Calculated properties

- Nb3WSe4S4 (#1): PBE+D3(BJ) mixing energy relative to WSeS and NbSeS in the C2/m structure 9.303 meV per atom